Relaxed structures from a DFT study of the reaction Si-CH3 + CH3OH → Si-OCH3 + CH4 of one molecule with one Si-CH3 bond in organosilicate glass (SiCOH) with one methyl group to three Si (modelled as Si30C10O55H30)

They can include metastable forms, forms that only their symmetry keeps from distorting, and reference structures, such as a clean host or a free molecule. Many lattices were held, and may come from another functional. Learned potentials proposed many of the starting structures, and made any amorphous part.

A cell of the film after the gas was taken out (10 C, 30 H, 55 O and 30 Si atoms), relaxed in r2SCAN+rVV10:
125
Lattice="11.9381 -0.1924 -0.2767 -0.1928 12.2302 -0.2485 -0.2786 -0.251 11.684" pbc="T T T"
Si 3.59 7.745 -0.207
C 9.155 9.794 -0.23
O 3.043 9.267 -0.095
O 5.834 3.18 0.003
O 1.308 11.204 -0.012
O 3.383 4.22 0.063
O 0.799 4.651 0.123
H 0.24 1.658 0.191
O 2.432 6.69 0.171
Si 7.457 10.299 0.239
Si 4.274 2.892 0.329
Si 2.227 5.163 0.708
O 10.345 5.176 0.677
H 9.796 9.821 0.654
O 7.751 4.783 0.829
O 4.847 7.493 0.758
O 7.452 11.724 1.047
C 0.63 1.513 1.202
O 6.829 9.189 1.249
H 1.509 2.153 1.315
Si 0.882 12.003 1.327
H 11.816 1.674 1.636
H 11.724 7.818 1.552
H 9.465 2.285 1.665
Si 9.139 4.73 1.671
O 11.576 10.986 1.712
O 4.176 2.574 1.939
Si 5.804 8.119 1.877
H 1.429 8.546 2.227
C 9.468 3.083 2.417
O 6.514 1.529 2.536
C 2.249 5.113 2.547
O 6.628 6.919 2.546
O 2.079 11.981 2.457
Si 6.889 -0.031 2.633
C 0.408 8.452 2.614
O 5.309 11.375 2.608
H 10.442 3.081 2.918
H 2.095 4.094 2.918
H 3.211 5.468 2.933
O 9.001 5.837 2.865
Si 11.683 9.878 2.904
H 1.463 5.752 2.962
O 4.878 8.808 3.016
Si 5.283 2.415 3.097
H 8.707 2.833 3.161
O 5.909 3.843 3.538
H 0.441 7.76 3.464
O 10.172 9.715 3.453
Si 7.793 6.616 3.609
Si 4.87 10.26 3.709
O 7.632 11.958 3.691
Si 2.111 11.52 4.019
O 8.346 7.981 4.246
O 3.398 10.567 4.265
O 0.74 10.714 4.326
O 4.635 1.747 4.422
Si 9.412 9.087 4.722
O 7.153 5.748 4.818
O 5.974 10.303 4.908
Si 6.291 4.405 5.007
Si 7.331 11.192 5.086
H 10.226 5.335 5.154
O 2.447 0.569 5.263
O 8.593 10.268 5.46
Si 3.755 1.394 5.735
O 10.502 8.451 5.709
O 7.219 3.289 5.78
O 4.906 4.711 5.806
C 10.174 5.629 6.207
O 0.737 7.203 6.438
O 7.282 0.012 6.533
O 3.319 2.739 6.523
H 9.119 5.729 6.484
Si 11.079 7.19 6.538
O 4.649 0.468 6.72
H 10.597 4.814 6.806
O 2.429 5.183 6.825
Si 3.757 4.257 6.868
H 7.442 9.123 7.278
Si 7.42 3.154 7.391
Si 1.903 6.612 7.397
Si 6.066 0.482 7.501
O 3.195 7.598 7.451
O 6.393 2.01 7.936
O 8.897 2.824 7.967
O 7.019 4.617 7.95
O 10.975 7.597 8.117
H 8.513 10.142 8.247
O 5.627 6.776 8.272
C 7.651 9.471 8.292
H 2.213 9.775 8.325
O 4.415 4.41 8.354
O 5.812 11.734 8.529
Si 4.372 7.771 8.554
O 4.858 9.295 8.567
Si 5.769 5.237 8.755
H 1.202 11.138 8.802
O 1.238 6.503 8.889
H 7.939 8.588 8.873
Si 6.132 10.207 9.02
C 2.044 10.509 9.117
H 2.93 11.145 9.177
H 10.458 0.525 9.43
H 8.711 0.247 9.539
Si 9.175 2.626 9.585
Si -0.002 7.307 9.609
C 9.538 0.857 9.921
H 3.675 1.463 9.928
O 3.785 7.265 9.961
O 10.384 3.598 10.058
O 6.095 5.1 10.329
O 11.116 6.125 10.298
O 7.82 3.062 10.371
O 0.453 8.602 10.457
O 6.191 10.222 10.642
Si 1.578 9.759 10.731
H 9.327 10.201 10.705
H 9.623 0.664 10.995
C 3.468 1.224 10.978
H 2.407 0.985 11.065
Si 11.003 4.708 11.063
H 8.884 8.522 11.058
H 4.049 0.331 11.238
Si 6.739 3.906 11.229

A cell of the film with the gas or its products, at a minimum along the reaction's path (11 C, 34 H, 56 O and 30 Si atoms), relaxed in r2SCAN+rVV10:
131
Lattice="11.9512 -0.0943 0.067 -0.0942 12.1278 0.0674 0.0664 0.0679 11.9111" pbc="T T T"
O 2.506 5.656 0.119
Si 2.715 2.192 0.193
Si 9.466 11.568 0.194
O 2.929 10.441 0.419
C 7.792 10.881 0.48
O 8.889 3.386 0.636
O 3.443 0.864 0.771
Si 8.42 4.941 0.802
H 7.844 9.838 0.811
O 9.74 5.901 0.934
O 0.322 6.81 1.196
H 7.248 11.457 1.235
O 1.845 2.804 1.397
O 11.655 4.219 1.48
O 10.385 11.451 1.547
Si 2.645 11.646 1.46
O 1.039 11.922 1.495
Si 11.104 5.705 1.761
O 11.448 1.712 2.034
Si 0.45 3.094 2.127
H 6.4 4.576 2.111
Si 11.692 0.123 2.178
C 7.345 5.105 2.279
H 7.11 6.153 2.484
H 4.279 2.297 2.989
H 9.668 8.465 3.072
H 4.279 10.862 3.138
C 3.221 11.139 3.126
H 7.819 4.68 3.171
H 5.22 0.822 3.253
O 10.774 5.897 3.328
H 11.419 8.482 3.317
H 6.006 2.399 3.356
H 2.642 10.252 3.412
H 8.44 10.738 3.409
H 4.917 5.899 3.46
H 10.498 9.97 3.488
C 5.083 1.851 3.584
O 0.758 3.423 3.671
C 10.472 8.9 3.674
O 11.668 11.931 3.828
H 7.969 0.188 3.915
H 3.043 11.902 3.889
C 7.925 11.248 4.226
H 6.897 10.868 4.269
C 4.885 6.29 4.481
H 4.214 7.159 4.464
O 2.668 4.785 4.78
H 5.869 6.638 4.787
Si 10.626 5.585 4.905
Si 1.216 4.163 5.03
O 10.792 1.892 5.117
Si 11.427 0.403 5.222
O 9.681 4.284 5.153
Si 4.771 2.032 5.385
O 0.145 5.317 5.418
Si 4.086 5.04 5.546
Si 10.246 8.523 5.454
O 10.01 6.902 5.625
O 4.864 3.619 5.733
H 7.53 5.374 5.737
O 8.3 2.129 5.84
O 3.322 1.44 5.867
Si 9.748 2.845 5.905
Si 8.733 10.984 5.864
O 0.844 0.535 6.014
O 10.245 11.573 5.977
O 8.956 9.356 6.101
O 5.88 1.203 6.237
O 1.305 3.114 6.256
O 11.578 8.924 6.29
H 7.768 7.821 6.423
H 4.614 8.967 6.399
O 6.979 7.261 6.452
Si 1.889 1.638 6.582
C 7.34 5.9 6.679
Si 7.377 1.229 6.84
H 4.306 10.627 6.963
O 7.845 11.816 6.97
O 3.783 5.537 7.06
H 6.505 5.412 7.187
H 8.228 5.809 7.315
C 4.524 9.602 7.286
O 10.216 3.005 7.439
O 1.739 9.176 7.737
Si 0.13 9.081 7.751
H 5.497 9.598 7.785
O 1.371 5.861 8.092
O 2.006 1.483 8.188
O 7.409 1.955 8.273
Si 2.964 5.923 8.376
Si 3.215 8.993 8.41
H 5.951 7.206 8.59
O 11.565 7.672 8.613
O 11.429 10.256 8.576
H 4.911 0.872 8.706
O 10.811 5.174 8.793
O 3.381 7.421 8.817
Si 10.681 3.563 8.878
Si 0.081 6.29 8.979
H 7.634 7.292 9.107
O 0.189 3.089 9.212
H 4.078 2.322 9.257
C 6.612 7.111 9.449
C 4.906 1.648 9.477
Si 1.032 1.74 9.463
Si 6.516 2.528 9.521
O 6.401 4.165 9.455
O 3.29 4.909 9.597
O 11.946 0.427 9.672
O 3.251 9.806 9.823
O 9.619 3.152 10.003
Si 11.59 10.987 10.004
H 6.353 7.898 10.168
H 4.714 1.156 10.434
Si 6.483 5.532 10.364
O 0.476 6.292 10.548
O 1.885 1.878 10.817
O 0.872 10.444 10.752
O 7.352 2.169 10.877
O 10.251 10.827 10.887
Si 2.278 9.749 11.111
Si 3.702 4.934 11.17
Si 8.897 2.46 11.273
O 7.762 5.452 11.346
O 5.151 5.609 11.326
O 2.004 8.227 11.55
H 7.278 10.979 11.464
O 9.614 1.079 11.646
O 3.838 3.408 11.699
Si 1.363 6.784 11.807

A cell of the film with the gas or its products, at a minimum along the reaction's path (11 C, 34 H, 56 O and 30 Si atoms), relaxed in r2SCAN+rVV10:
131
Lattice="11.9512 -0.0943 0.067 -0.0942 12.1278 0.0674 0.0664 0.0679 11.9111" pbc="T T T"
O 2.576 5.715 0.126
Si 2.748 2.242 0.196
Si 9.507 11.654 0.209
O 2.955 10.542 0.363
C 7.809 11.026 0.499
O 8.906 3.488 0.582
Si 8.448 5.05 0.691
O 3.478 0.939 0.828
H 7.827 9.988 0.847
O 9.778 5.988 0.851
O 0.368 6.832 1.21
H 7.28 11.632 1.241
O 1.851 2.892 1.356
O 11.629 4.253 1.452
O 10.435 11.492 1.549
Si 2.689 11.695 1.467
O 1.087 11.96 1.548
Si 11.109 5.752 1.729
H 6.383 4.745 1.957
O 11.49 1.749 2.053
Si 0.461 3.154 2.106
C 7.326 5.277 2.126
Si 11.728 0.162 2.209
H 7.096 6.338 2.269
H 4.341 2.289 2.973
H 7.777 4.898 3.049
H 9.666 8.532 3.04
H 4.384 10.89 3.069
C 3.314 11.119 3.093
H 5.297 0.834 3.287
O 10.733 5.932 3.286
H 11.409 8.491 3.336
H 2.781 10.193 3.34
H 6.05 2.426 3.407
H 8.519 10.876 3.361
H 10.53 10.003 3.509
C 5.128 1.863 3.604
O 0.796 3.515 3.637
H 5.254 6.018 3.628
C 10.465 8.931 3.674
H 8.02 0.3 3.904
H 3.121 11.834 3.897
O 11.674 11.966 3.857
H 6.943 10.967 4.162
C 7.971 11.352 4.175
H 4.311 7.237 4.478
C 4.994 6.39 4.622
O 2.658 4.972 4.74
Si 10.598 5.62 4.87
Si 1.231 4.274 4.99
O 10.755 1.939 5.081
O 9.698 4.296 5.111
H 5.899 6.76 5.103
Si 11.398 0.464 5.237
Si 4.749 2.059 5.389
O 0.132 5.397 5.378
Si 10.176 8.541 5.444
H 7.21 4.72 5.576
Si 4.062 5.112 5.553
O 9.946 6.918 5.586
O 4.763 3.655 5.697
Si 8.72 11.024 5.832
O 3.307 1.437 5.852
O 8.32 2.15 5.919
Si 9.756 2.901 5.943
O 0.805 0.631 6.047
O 8.896 9.4 6.048
O 10.227 11.624 5.999
O 1.379 3.216 6.202
O 5.865 1.295 6.288
H 7.706 6.292 6.26
O 11.499 8.921 6.309
H 4.475 9.02 6.325
C 7.326 5.297 6.5
Si 1.883 1.72 6.567
Si 7.371 1.235 6.867
O 7.789 11.809 6.936
H 6.352 5.389 6.983
H 4.277 10.658 6.968
O 3.77 5.584 7.074
C 4.463 9.614 7.245
O 10.407 2.971 7.423
O 8.249 4.658 7.376
O 1.693 9.184 7.711
H 5.457 9.556 7.7
Si 0.079 9.095 7.754
H 7.73 4.224 8.07
O 1.351 5.892 8.088
O 2.014 1.614 8.178
O 7.406 1.864 8.349
Si 2.937 5.957 8.385
H 5.845 7.003 8.386
Si 3.162 9.02 8.391
O 11.408 10.282 8.582
H 7.605 6.976 8.652
O 11.544 7.699 8.652
O 3.35 7.457 8.828
H 4.999 0.646 8.9
Si 10.702 3.584 8.885
O 10.825 5.193 8.854
Si 0.08 6.322 9.008
C 6.628 6.95 9.143
H 4.091 2.104 9.282
O 0.184 3.129 9.34
Si 1.059 1.787 9.482
O 6.398 4.052 9.459
O 0.057 0.537 9.588
C 4.931 1.486 9.598
Si 6.512 2.408 9.604
O 3.281 4.936 9.593
H 6.54 7.842 9.774
O 3.208 9.856 9.787
O 9.557 3.155 9.93
Si 11.591 11.019 10.002
Si 6.505 5.499 10.256
H 4.719 1.073 10.587
O 0.54 6.346 10.561
O 1.949 1.873 10.818
O 0.837 10.437 10.775
O 10.243 10.908 10.88
O 7.378 2.125 10.953
Si 2.276 9.799 11.108
Si 3.736 4.974 11.153
O 7.814 5.521 11.203
O 5.201 5.643 11.242
Si 8.927 2.503 11.269
H 7.303 11.128 11.477
O 2.06 8.282 11.596
O 9.712 1.171 11.679
O 3.88 3.45 11.687
Si 1.417 6.833 11.825

A cell of the film with the gas or its products, at a minimum along the reaction's path (11 C, 34 H, 56 O and 30 Si atoms), relaxed in r2SCAN+rVV10:
131
Lattice="11.9512 -0.0943 0.067 -0.0942 12.1278 0.0674 0.0664 0.0679 11.9111" pbc="T T T"
Si 2.919 2.201 0.242
O 2.752 5.693 0.151
O 3.143 10.464 0.448
Si 9.704 11.555 0.356
O 8.941 3.402 0.701
C 8.025 10.895 0.687
Si 8.526 4.98 0.751
O 3.652 0.896 0.858
O 9.89 5.868 0.954
H 8.061 9.853 1.021
O 0.502 6.669 1.304
O 2.023 2.853 1.404
H 7.501 11.485 1.444
O 11.721 4.096 1.552
O 10.721 11.337 1.622
Si 2.97 11.63 1.557
Si 11.225 5.606 1.82
O 1.378 11.828 1.808
H 6.422 4.692 1.962
C 7.344 5.26 2.125
O 11.725 1.598 2.159
Si 0.638 3.041 2.181
H 7.065 6.315 2.208
Si 0.016 0.111 2.275
H 4.923 11.088 2.933
H 7.774 4.94 3.081
H 9.81 8.387 3.138
C 3.839 11.099 3.08
H 4.381 2.521 3.21
H 5.448 1.112 3.28
H 3.527 10.075 3.306
O 10.859 5.782 3.385
H 11.554 8.339 3.435
H 8.726 10.774 3.438
H 6.088 2.722 3.621
H 1.874 7.651 3.575
H 10.684 9.856 3.595
O 0.998 3.407 3.706
C 5.218 2.066 3.752
C 10.613 8.785 3.769
H 3.601 11.723 3.946
H 8.186 0.183 3.98
O 11.8 11.833 3.99
H 7.128 10.833 4.194
C 8.148 11.233 4.241
H 3.381 7.873 4.483
C 2.296 7.995 4.522
H 7.077 6.721 4.551
H 2.032 9.04 4.694
O 2.879 4.808 4.859
O 5.272 5.814 4.886
Si 10.744 5.487 4.971
Si 1.421 4.141 5.072
O 10.935 1.834 5.224
O 9.786 4.204 5.267
H 1.892 7.393 5.337
Si 11.541 0.333 5.365
C 6.529 6.282 5.386
O 0.286 5.235 5.453
Si 10.316 8.413 5.542
Si 4.871 1.961 5.554
Si 4.231 4.935 5.748
O 10.109 6.788 5.703
H 7.123 5.461 5.807
O 3.443 1.249 5.919
Si 8.857 10.892 5.91
O 8.444 2.027 5.978
Si 9.88 2.77 6.025
O 4.831 3.481 6.141
O 9.024 9.268 6.12
O 10.351 11.514 6.12
O 0.939 0.487 6.183
H 6.379 7.049 6.151
O 6.008 1.111 6.335
O 1.542 3.068 6.276
H 4.572 8.849 6.444
O 11.612 8.837 6.425
Si 2.041 1.573 6.657
Si 7.507 1.091 6.933
H 4.424 10.509 7.04
O 7.918 11.666 7.006
O 3.888 5.656 7.146
C 4.587 9.469 7.346
O 10.368 2.954 7.551
O 1.813 9.087 7.81
H 5.582 9.4 7.798
Si 0.202 9.019 7.866
O 1.448 5.834 8.162
O 2.194 1.491 8.265
H 5.992 6.68 8.291
O 7.572 1.725 8.401
H 7.759 6.507 8.381
Si 3.034 5.906 8.475
Si 3.276 8.931 8.507
O 11.567 10.221 8.692
O 11.645 7.631 8.767
H 5.181 0.46 9.014
Si 10.827 3.504 8.997
O 10.918 5.121 8.952
C 6.848 6.663 8.969
O 3.432 7.38 9.002
Si 0.184 6.248 9.102
H 4.279 1.942 9.321
O 0.36 3.074 9.304
H 6.924 7.644 9.45
Si 1.214 1.728 9.539
O 6.538 3.885 9.56
O 3.382 4.831 9.631
O 0.168 0.513 9.659
C 5.111 1.331 9.674
Si 6.689 2.262 9.666
O 3.313 9.79 9.885
O 9.785 3.039 10.12
Si 11.732 10.99 10.097
Si 6.678 5.362 10.246
O 0.66 6.253 10.648
H 4.882 0.96 10.675
O 2.082 1.84 10.885
O 0.991 10.474 10.903
O 7.566 1.946 11.005
O 10.377 10.868 10.959
Si 3.896 4.928 11.173
O 7.972 5.446 11.22
O 5.356 5.612 11.194
Si 2.397 9.755 11.216
Si 9.07 2.387 11.415
O 4.047 3.412 11.732
O 2.09 8.252 11.708
H 7.502 11.002 11.676
O 9.868 1.091 11.913
Si 1.542 6.757 11.907

A cell of the film after the reaction, with the volatile product taken out (10 C, 30 H, 56 O and 30 Si atoms), relaxed in r2SCAN+rVV10:
126
Lattice="11.9512 -0.0943 0.067 -0.0942 12.1278 0.0674 0.0664 0.0679 11.9111" pbc="T T T"
O 2.742 5.673 0.171
Si 2.916 2.181 0.255
Si 9.687 11.562 0.339
O 3.132 10.453 0.473
C 7.999 10.906 0.631
O 8.951 3.402 0.702
Si 8.521 4.977 0.754
O 3.642 0.878 0.89
O 9.878 5.877 0.951
H 8.03 9.864 0.967
O 0.491 6.683 1.305
O 1.998 2.831 1.398
H 7.46 11.496 1.377
O 11.72 4.114 1.541
O 10.654 11.365 1.647
Si 2.903 11.625 1.565
O 1.302 11.861 1.709
Si 11.214 5.619 1.816
H 6.425 4.661 1.97
C 7.34 5.241 2.132
O 11.681 1.631 2.181
Si 0.624 3.057 2.182
H 7.046 6.291 2.219
Si 11.924 0.046 2.327
H 7.777 4.923 3.085
H 9.896 8.392 3.12
H 4.683 10.884 3.099
H 4.433 2.422 3.156
C 3.609 11.083 3.168
H 5.439 0.975 3.308
O 10.84 5.787 3.38
H 3.114 10.144 3.445
H 8.771 10.79 3.426
H 11.631 8.344 3.459
H 6.149 2.573 3.556
H 10.757 9.862 3.595
C 5.251 1.965 3.724
O 1.008 3.444 3.696
C 10.682 8.792 3.77
H 8.219 0.195 3.964
H 3.43 11.799 3.973
O 11.825 11.851 3.976
H 7.167 10.841 4.172
C 8.185 11.246 4.226
H 7.096 6.743 4.545
O 2.888 4.863 4.851
O 5.261 5.909 4.906
Si 10.749 5.505 4.97
Si 1.436 4.183 5.06
O 10.949 1.85 5.212
O 9.805 4.218 5.285
Si 11.565 0.353 5.352
O 0.302 5.28 5.435
C 6.545 6.321 5.386
Si 4.903 1.965 5.528
Si 10.352 8.425 5.538
Si 4.248 4.966 5.731
O 10.113 6.806 5.698
H 7.112 5.474 5.792
O 3.465 1.292 5.925
Si 8.889 10.909 5.899
O 8.462 2.042 5.986
Si 9.902 2.779 6.029
O 4.89 3.511 6.039
O 9.061 9.287 6.109
O 10.382 11.531 6.113
O 0.967 0.519 6.163
H 6.439 7.089 6.159
O 6.026 1.131 6.345
O 1.558 3.107 6.262
H 4.568 8.845 6.441
O 11.655 8.831 6.42
Si 2.056 1.612 6.649
Si 7.527 1.1 6.936
O 7.942 11.677 6.994
H 4.455 10.496 7.07
O 3.903 5.6 7.17
C 4.604 9.448 7.355
O 10.402 2.943 7.554
O 1.836 9.086 7.836
H 5.604 9.355 7.789
Si 0.224 9.013 7.869
O 1.457 5.819 8.168
O 2.195 1.528 8.258
H 5.99 6.683 8.296
O 7.585 1.72 8.412
H 7.756 6.521 8.405
Si 3.041 5.879 8.486
Si 3.301 8.911 8.524
O 11.571 10.213 8.688
O 11.66 7.626 8.765
O 10.924 5.12 8.949
H 5.179 0.465 9
Si 10.833 3.504 9.004
C 6.837 6.668 8.983
O 3.447 7.355 9.004
Si 0.194 6.243 9.104
H 4.277 1.942 9.328
O 0.357 3.072 9.344
Si 1.223 1.728 9.542
H 6.901 7.646 9.471
O 0.19 0.501 9.646
O 6.529 3.886 9.551
C 5.112 1.329 9.669
Si 6.689 2.264 9.665
O 3.37 4.809 9.653
O 3.356 9.764 9.907
O 9.766 3.053 10.108
Si 11.749 10.981 10.092
Si 6.666 5.357 10.25
H 4.889 0.948 10.669
O 0.664 6.247 10.652
O 2.103 1.817 10.883
O 1.014 10.453 10.88
O 7.556 1.961 11.012
O 10.403 10.863 10.97
Si 3.888 4.91 11.194
O 7.959 5.436 11.225
O 5.346 5.598 11.204
Si 2.415 9.738 11.223
Si 9.066 2.396 11.408
H 7.495 11.011 11.608
O 2.106 8.235 11.711
O 4.047 3.395 11.758
O 9.869 1.095 11.88
Si 1.541 6.748 11.915

A cell of the film after the reaction, with the volatile product taken out (10 C, 30 H, 56 O and 30 Si atoms), relaxed in r2SCAN+rVV10:
126
Lattice="11.9512 -0.0943 0.067 -0.0942 12.1278 0.0674 0.0664 0.0679 11.9111" pbc="T T T"
O 9.727 1.039 0.064
Si 1.392 6.694 0.092
Si 2.834 2.199 0.34
O 2.662 5.689 0.257
Si 9.612 11.575 0.436
O 3.053 10.464 0.557
C 7.929 10.917 0.749
O 8.87 3.414 0.786
Si 8.44 4.989 0.834
O 3.562 0.894 0.966
O 9.798 5.888 1.033
H 7.965 9.874 1.081
O 0.41 6.698 1.394
O 1.924 2.85 1.49
H 7.406 11.505 1.509
O 11.642 4.129 1.633
Si 2.834 11.639 1.649
O 10.584 11.376 1.74
O 1.234 11.869 1.809
Si 11.132 5.633 1.903
H 6.341 4.678 2.042
C 7.255 5.257 2.209
O 11.609 1.642 2.264
Si 0.547 3.071 2.271
H 6.963 6.308 2.292
Si 11.855 0.058 2.42
H 4.354 2.453 3.239
H 7.688 4.94 3.165
H 9.799 8.421 3.211
H 4.656 10.969 3.165
C 3.573 11.103 3.239
H 5.36 1.005 3.384
O 10.754 5.805 3.466
H 11.534 8.357 3.546
H 3.139 10.129 3.494
H 8.675 10.792 3.511
H 6.066 2.602 3.651
H 10.673 9.882 3.692
C 5.169 1.991 3.808
O 0.924 3.45 3.789
C 10.589 8.811 3.861
H 8.14 0.208 4.039
H 3.353 11.79 4.06
O 11.756 11.871 4.071
H 7.074 10.864 4.261
C 8.096 11.259 4.309
H 7.003 6.763 4.623
O 2.793 4.888 4.933
O 5.17 5.928 4.99
Si 1.346 4.199 5.15
Si 10.656 5.52 5.055
O 10.857 1.866 5.296
Si 11.479 0.372 5.442
O 9.71 4.234 5.365
O 0.207 5.29 5.525
C 6.455 6.339 5.465
Si 4.811 1.983 5.61
Si 10.258 8.439 5.628
Si 4.154 4.985 5.813
O 10.019 6.82 5.785
H 7.024 5.492 5.867
O 3.372 1.308 6.002
Si 8.799 10.925 5.982
O 8.37 2.06 6.069
Si 9.809 2.796 6.111
O 4.793 3.529 6.12
H 6.352 7.105 6.239
O 8.97 9.304 6.198
O 10.292 11.548 6.196
O 0.872 0.544 6.265
O 5.932 1.152 6.432
O 1.476 3.128 6.356
O 11.559 8.839 6.516
H 4.481 8.856 6.525
Si 1.971 1.632 6.739
Si 7.435 1.118 7.019
O 7.85 11.695 7.073
H 4.363 10.508 7.151
O 3.81 5.617 7.253
C 4.516 9.461 7.438
O 10.31 2.965 7.635
O 1.747 9.097 7.922
H 5.516 9.372 7.872
Si 0.135 9.026 7.962
O 2.118 1.546 8.348
O 1.368 5.836 8.257
H 5.906 6.652 8.361
O 7.499 1.734 8.496
H 7.673 6.51 8.482
Si 2.954 5.895 8.573
Si 3.213 8.925 8.608
O 11.484 10.228 8.779
O 11.573 7.641 8.864
O 10.836 5.135 9.04
H 5.129 0.43 9.121
Si 10.746 3.518 9.087
C 6.75 6.656 9.054
O 3.362 7.371 9.091
Si 0.107 6.257 9.197
H 4.199 1.898 9.406
O 0.272 3.087 9.42
H 6.802 7.642 9.528
Si 1.139 1.745 9.628
O 0.107 0.517 9.734
O 6.434 3.883 9.651
O 3.286 4.825 9.739
C 5.041 1.308 9.77
Si 6.605 2.262 9.758
O 3.27 9.78 9.99
O 9.685 3.06 10.193
Si 11.667 10.998 10.182
Si 6.582 5.36 10.335
O 0.579 6.255 10.743
H 4.814 0.945 10.774
O 2.014 1.841 10.971
O 0.933 10.472 10.969
O 7.481 1.96 11.1
O 10.322 10.879 11.063
Si 3.807 4.926 11.279
O 7.878 5.445 11.305
O 5.265 5.613 11.291
Si 2.332 9.752 11.307
Si 8.988 2.404 11.496
H 7.402 11.028 11.741
O 3.966 3.411 11.841
O 2.02 8.25 11.793

A cell of the film after the gas was taken out (10 C, 30 H, 55 O and 30 Si atoms), relaxed in r2SCAN+rVV10:
125
Lattice="11.9512 -0.0943 0.067 -0.0942 12.1278 0.0674 0.0664 0.0679 11.9111" pbc="T T T"
O 2.592 5.764 0.117
Si 2.739 2.269 0.191
Si 9.509 11.63 0.286
O 2.963 10.528 0.406
O 8.755 3.495 0.6
Si 8.359 5.079 0.619
C 7.827 10.957 0.574
O 3.455 0.956 0.816
O 9.731 5.956 0.82
H 7.867 9.916 0.909
O 1.826 2.916 1.34
O 0.332 6.744 1.263
H 7.288 11.543 1.324
O 11.535 4.179 1.471
Si 2.728 11.7 1.497
O 10.476 11.427 1.593
Si 11.035 5.688 1.733
O 1.126 11.918 1.65
H 6.273 4.816 1.846
C 7.19 5.395 1.997
H 6.916 6.453 2.049
O 11.506 1.695 2.094
Si 0.441 3.124 2.113
Si 11.749 0.113 2.265
H 7.629 5.105 2.958
H 4.529 10.993 3.026
H 4.262 2.441 3.051
H 9.738 8.509 3.052
C 3.45 11.158 3.094
H 5.284 1.009 3.232
O 10.621 5.856 3.288
H 8.616 10.845 3.34
H 11.466 8.39 3.408
H 2.985 10.2 3.354
H 5.972 2.616 3.469
C 5.079 2.001 3.634
O 0.807 3.495 3.634
H 10.648 9.938 3.561
C 10.531 8.869 3.716
H 5.429 5.867 3.809
H 8.09 0.268 3.86
H 3.246 11.855 3.911
O 11.656 11.938 3.917
H 7.005 10.936 4.067
C 8.03 11.319 4.13
H 4.745 7.207 4.726
O 2.676 4.944 4.77
C 5.2 6.216 4.817
Si 10.537 5.573 4.879
Si 1.231 4.256 4.989
O 10.751 1.924 5.149
O 9.593 4.286 5.188
Si 11.379 0.433 5.292
O 0.089 5.348 5.348
Si 4.714 2.04 5.435
H 6.143 6.317 5.365
Si 10.165 8.489 5.474
Si 4.052 5.061 5.65
O 9.91 6.873 5.615
O 3.269 1.386 5.843
Si 8.707 10.979 5.813
O 8.267 2.112 5.923
O 4.716 3.599 5.893
Si 9.7 2.86 5.954
O 8.875 9.359 6.029
O 10.198 11.602 6.045
O 0.774 0.605 6.112
O 1.359 3.192 6.202
O 5.827 1.212 6.275
H 4.396 8.921 6.385
O 11.455 8.876 6.384
Si 1.868 1.701 6.583
Si 7.329 1.162 6.86
O 7.741 11.738 6.894
H 4.252 10.565 7.026
O 3.658 5.606 7.115
C 4.413 9.517 7.303
O 10.205 3.057 7.473
H 5.411 9.432 7.742
Si 0.029 9.079 7.829
O 1.642 9.137 7.787
O 1.234 5.896 8.122
H 5.824 6.628 8.085
O 2.018 1.616 8.192
H 7.587 6.484 8.244
O 7.395 1.75 8.349
Si 2.821 5.928 8.431
Si 3.111 8.961 8.465
O 11.393 10.299 8.627
C 6.655 6.66 8.794
O 11.458 7.711 8.754
H 4.979 0.502 8.948
Si 10.636 3.581 8.936
O 10.713 5.2 8.935
O 3.26 7.402 8.933
Si 11.938 6.226 9.144
H 6.708 7.666 9.222
H 4.087 1.982 9.284
O 0.165 3.152 9.261
Si 1.044 1.819 9.475
O 6.341 3.917 9.48
C 4.922 1.366 9.618
Si 6.5 2.297 9.601
O 3.149 4.863 9.604
O 11.972 0.49 9.661
O 3.179 9.812 9.849
O 9.574 3.085 10.025
Si 11.578 11.064 10.033
Si 6.486 5.411 10.125
H 4.708 0.987 10.619
O 0.489 6.314 10.615
O 1.923 1.928 10.814
O 0.844 10.531 10.814
O 7.369 2.001 10.95
O 10.233 10.947 10.912
Si 3.715 4.986 11.124
O 7.789 5.528 11.09
O 5.174 5.674 11.088
Si 2.239 9.809 11.163
Si 8.875 2.454 11.338
H 7.318 11.06 11.555
O 3.883 3.478 11.709
O 1.921 8.314 11.666
O 9.679 1.166 11.845
Si 1.375 6.821 11.868
